* rhombohedral AsB12P [No. 160]: r2SCAN+D4 energy of mixing from B6P and B6As in the R-3m structure 4.237 meV/atom